r2SCAN gives Y3KSi4 in Pmmn a D_calc of 3.66 g/cm³, an E_hull (compound itself excluded from the hull) of 45 meV/atom, an E_coh of 4.65 eV/atom and a density of states at the Fermi level of 0.46 per eV per atom.

r2SCAN gives Tl6Si2O7 in P-3 an E_f of -1.71 eV/atom.

r2SCAN predicts that PbPd2Lu2 in P4/mbm has a K0 of 97 GPa.

r2SCAN predicts that the (0001) surface of Hf10Tl2Ga3C6 in P-6m2 has a work function φ of 4.39 eV.

RPBE predicts that Si17O6N14 in P21 (compare: mixture) has a volume V from the Hammer–Hansen–Nørskov functional (RPBE) of 13.09 Å^3/atom and a RPBE formation energy of -1.232 eV/atom.

r2SCAN predicts that Zn2CdMg2S5 in Pmm2 has a volume per atom of 21.9 Å^3/atom.

r²SCAN+rVV10 predicts that Na2ZnTiSe4 in I-42m has a modulus of rigidity of 14 GPa and an elastic modulus of 36 GPa.

the study of doping limits (r²SCAN+rVV10, against HSE06's band edges) gives graphite monofluoride (CF) a p-type Fermi-level pinning energy above the valence-band maximum of -1.19 eV and an n-type doping limit (E_CBM − EF) of 0.59 eV.

r2SCAN gives ZnSi2N2 in Cmc21 a volume per atom of 16.7 Å^3/atom.

r2SCAN predicts that Co5Fe6Si in Imm2 has a calculated E_gap of 0.00 eV.

r2SCAN gives Co2Zr6NaCsP4S4 in R-3m a surface energy γ of the lowest-energy face in its most stable termination of 0.34 J/m^2 and a work function ϕ of the energetically favoured termination of the easiest-to-form crystal face of 1.89 eV.

r2SCAN gives Ba2SrCaU4Pt8 in Cmm2 a calculated E_gap of 0.00 eV.

HSE06 gives ScYO3 in Ibca a calculated direct band gap of 5.64 eV and a calculated band gap with SOC of 5.61 eV. In experiments on ScYO3 (phase not stated), the band gap is 5.8 eV (film, co-sputtered on Ge).

r2SCAN predicts that Nb6SnO16 in C2/c has an area-averaged γ of the equilibrium crystal shape (ECS) of 0.65 J/m^2, an area fraction of the dominant facet family in the Wulff shape of 43 %, a Wulff shape flatness of 1.7, an elongation of the Wulff shape of 1, a sphericity Ψ of the equilibrium particle shape of 0.85 and a 5 nm particle formation energy of -2.699 eV/atom.

r2SCAN predicts that the (010) face of GaRu4Sc5 in Cmmm has a specific surface energy of 1.58 J/m^2.

r2SCAN gives the (11-26) face of VTi3O6 in R-3 a specific surface energy of 1.50 J/m^2.

r2SCAN predicts that Pt3YLi2 in P6/mmm has a D_calc of 11.84 g/cm³, an E_hull (compound itself excluded from the hull) of 74 meV/atom, an E_coh of 4.88 eV/atom and a density of states at the Fermi level of 0.49 per eV per atom.

r2SCAN gives the (001) surface of Ba3Lu2O5Cl2 in I4/mmm an IP of 5.43 eV.

r2SCAN gives Th3Ni3Sb4 in R3m a magnetization M of 0.00 μ_B/atom.

r2SCAN predicts that LiSc7Zn8 in Pm-3m has a D_calc of 4.85 g/cm³, an E_hull (compound itself excluded from the hull) of 16 meV/atom, an E_coh of 2.96 eV/atom and a density of states at the Fermi level of 0.65 per eV per atom.

r²SCAN+rVV10 gives KGaTe2 in Fdd2 a magnetization M of 0.00 μ_B/atom.

r2SCAN gives Pt4SrP6 in R-3 a modulus of rigidity of 84 GPa and an elastic modulus of 214 GPa.

r2SCAN gives AlPt2Sr2 in C2/c a D_calc of 8.28 g/cm³, an E_hull (compound itself excluded from the hull) of -22 meV/atom, an E_coh of 4.68 eV/atom and a density of states at the Fermi level of 0.27 per eV per atom.

r2SCAN gives Zr3N2 in R-3c a magnetization M of 0.00 μ_B/atom.

r²SCAN+U predicts that Fe4CaO7 in P-3 has a D_calc of 4.52 g/cm³ and an E_hull (compound itself excluded from the hull) of 26 meV/atom. As measured, Fe4CaO7 (monoclinic) has a density of 4.44 g/cm³.

HSE06 gives Sn3Pt2Zr in Pn-3m a calculated E_gap of 0.00 eV.

r²SCAN+rVV10 gives KInGe4Se6S4 in I-4 a magnetization M of 0.00 μ_B/atom.

PBEsol predicts that A15 Mo3Sn in Pm-3n has a D_calc of 10.41 g/cm³, an E_hull (compound itself excluded from the hull) of 33 meV/atom and a density of states at the Fermi level of 0.57 per eV per atom.

r2SCAN gives Co3TlO6 in C2/m a D_calc of 6.99 g/cm³ and an E_coh of 4.51 eV/atom.

r²SCAN+rVV10 predicts that EuKSi in Cmcm has an E_f of -0.33 eV/atom.

PBE0 gives AuLi5O4 in C2/m a calculated E_gap of 4.77 eV.

HSE06 gives Al2MgNaSbTe3 in Cm a calculated E_gap of 2.15 eV.